crystal & space group & case & functional & remark & result \\
\hline
RhCo & P4/mmm & - & HSE06 & - & theoretical energy gap 0.00 eV \\
Au$_{4}$GaSnSb$_{2}$ (100) surface & I4/mmm & 8.4 Å thin film & HSE06 & - & theoretical energy gap 0.00 eV \\
SrWO$_{4}$ & - & thin film exposing the (010) face, ≈12-Å-thick layer, indices in the ordered crystal's lattice basis & PBEsol & - & ionization potential 6.87 eV \\
Pb$_{2}$Sn$_{2}$S$_{3}$Se & P4mm & - & PBEsol & - & V/N 25.4 Å³/atom \\
ZrFeSb (11-20) surface & P6$_{3}$mc & 4.3 Å thin film & PBEsol & - & surface energy σ 1.61 J m-2 \\
CoAl$_{11}$ & P-3m1 & Pt$_{\mathrm{Co}}$, 1/4 substitution & PBEsol+DMFT & - & maximum long-time d-shell magnetic moment in the paramagnetic phase 0.440 μ_B; maximum instantaneous local moment of a d shell 1.398 μ_B \\
H2InAsO5 & P-1 & Si substituting for As, 1 in 4 & DD-r2SCANH & - & theoretical widest gap in the density of states around E$_{F}$ 4.812 eV; theoretical energy of the lowest unoccupied state relative to the highest occupied state 4.812 eV; net magnetic moment of the simulation cell (spin only) 1 μ_B; maximum spin magnetic moment on a single atom 0.734 μ_B \\
rock-salt LiI & - & Se$_{\mathrm{I}}$, 1/27 substitution & PBEsol+SOC & doubtful & net magnetic moment of the simulation cell (spin only) 0.197 μ_B; maximum spin magnetic moment on a single atom 0.056 μ_B; largest orbital moment magnitude on any atom 0.034 μ_B \\
Hf$_{4}$CoAg & P4/mmm & Au$_{\mathrm{Ag}}$, 1/4 substitution & r2SCAN & - & electronic density of states near the Fermi level (within about 0.4 eV) 0.633 states/eV per atom; near-E$_{F}$ spin polarization -2.99 %; net magnetic moment of the simulation cell (spin only) 4.105 μ_B; maximum spin magnetic moment on a single atom 1.400 μ_B \\
Hf$_{5}$TiCuTe$_{2}$ & Amm2 & - & HSE06 & - & theoretical energy gap 0.00 eV \\
Ba$_{2}$PtPd (010) surface & P2$_{1}$/m & 6.9 Å thin film & LDA & - & work function 2.93 eV \\
PtCoO$_{2}$ delafossite & - & Mg$_{\mathrm{Co}}$, 1/7 substitution & r2SCAN & - & electronic density of states near the Fermi level (within about 0.4 eV) 0.221 states/eV per atom \\